{"compound": "VGeSi", "space_group": "I4mm, #107", "method": "DFT (PBEsol)", "elastic constant C13 [GPa]": 85.40, "elastic constant C33 [GPa]": 345.4, "elastic constant C44 [GPa]": 178.2, "Drude plasma energy (mean over directions) [eV]": 4.658, "Drude plasma energy (in the basal plane) [eV]": 4.941, "Drude plasma energy (along c) [eV]": 4.035}
{"compound": "Zr2CB", "space_group": "P-3m1, #164", "method": "DFT (r2SCAN)", "elastic constant C13 [GPa]": 148.1, "elastic constant C33 [GPa]": 283.9, "elastic constant C44 [GPa]": 163.8, "Drude plasma energy (mean over directions) [eV]": 4.935, "Drude plasma energy (in the basal plane) [eV]": 3.871, "Drude plasma energy (along c) [eV]": 6.565}
{"compound": "Ru2IrNi intermetallic", "space_group": "P-6m2, #187", "method": "DFT (PBEsol)", "elastic constant C13 [GPa]": 194.4, "elastic constant C33 [GPa]": 561.2, "elastic constant C44 [GPa]": 111.8, "Poisson's ratio (Hill average)": 0.299, "longitudinal speed of sound in a polycrystal [km/s]": 5.986, "transverse speed of sound in a polycrystal [km/s]": 3.203}
{"compound": "NbMo2 intermetallic", "space_group": "P-3m1, #164", "method": "DFT (PBEsol)", "elastic constant C13 [GPa]": 193.8, "elastic constant C33 [GPa]": 339.6, "elastic constant C44 [GPa]": 124.5, "Drude plasma energy (mean over directions) [eV]": 8.169, "Drude plasma energy (in the basal plane) [eV]": 8.087, "Drude plasma energy (along c) [eV]": 8.329}
{"compound": "PtAu", "space_group": "P4/mmm", "method": "DFT (PBEsol)", "elastic constant C13 [GPa]": 202.1, "elastic constant C33 [GPa]": 257.6, "elastic constant C44 [GPa]": 47.53, "Drude plasma energy (mean over directions) [eV]": 7.001, "Drude plasma energy (in the basal plane) [eV]": 7.205, "Drude plasma energy (along c) [eV]": 6.573}
{"compound": "TiHfCN", "space_group": "P4/mmm, #123", "method": "DFT (PBEsol)", "elastic constant C13 [GPa]": 109.8, "elastic constant C33 [GPa]": 544.2, "elastic constant C44 [GPa]": 170.4, "Drude plasma energy (mean over directions) [eV]": 5.969, "Drude plasma energy (in the basal plane) [eV]": 5.908, "Drude plasma energy (along c) [eV]": 6.088}
{"compound": "AlBNP", "space_group": "P3m1, #156", "method": "DFT (PBEsol)", "elastic constant C13 [GPa]": 60.28, "elastic constant C33 [GPa]": 392.4, "elastic constant C44 [GPa]": 78.08, "Poisson's ratio (Hill average)": 0.227, "longitudinal speed of sound in a polycrystal [km/s]": 10.39, "transverse speed of sound in a polycrystal [km/s]": 6.178}
{"compound": "PdZn intermetallic", "space_group": "P4/mmm, #123", "system": "using the NiZn cell parameters", "method": "DFT (PBE)", "elastic constant C13 [GPa]": 299.0, "elastic constant C33 [GPa]": 367.7, "elastic constant C44 [GPa]": 160.3, "Poisson's ratio (Hill average)": 0.356, "longitudinal speed of sound in a polycrystal [km/s]": 6.311, "transverse speed of sound in a polycrystal [km/s]": 2.981}
{"compound": "scandium aluminum nitride ScAl2N3", "space_group": "P3m1, #156", "method": "DFT (PBEsol)", "elastic constant C13 [GPa]": 92.41, "elastic constant C33 [GPa]": 372.2, "elastic constant C44 [GPa]": 28.29, "Poisson's ratio (Hill average)": 0.346, "longitudinal speed of sound in a polycrystal [km/s]": 8.781, "transverse speed of sound in a polycrystal [km/s]": 4.264}
{"compound": "NiRhAl2 intermetallic", "space_group": "P4/mmm, #123", "method": "DFT (PBE)", "elastic constant C13 [GPa]": 149.0, "elastic constant C33 [GPa]": 227.5, "elastic constant C44 [GPa]": 112.2, "Poisson's ratio (Hill average)": 0.308, "longitudinal speed of sound in a polycrystal [km/s]": 6.330, "transverse speed of sound in a polycrystal [km/s]": 3.334}
{"compound": "TaSiN2", "space_group": "P3m1", "method": "DFT (PBEsol)", "elastic constant C13 [GPa]": 170.3, "elastic constant C33 [GPa]": 439.3, "elastic constant C44 [GPa]": 122.8, "Drude plasma energy (mean over directions) [eV]": 3.147, "Drude plasma energy (in the basal plane) [eV]": 3.705, "Drude plasma energy (along c) [eV]": 1.503}
{"compound": "chalcopyrite GaAlAs2", "space_group": "I-42d, #122", "method": "DFT (PBEsol)", "elastic constant C13 [GPa]": 52.07, "elastic constant C33 [GPa]": 108.6, "elastic constant C44 [GPa]": 52.96, "Poisson's ratio (Hill average)": 0.257, "Vickers hardness (empirical estimate) [GPa]": 6.209, "longitudinal speed of sound in a polycrystal [km/s]": 5.296}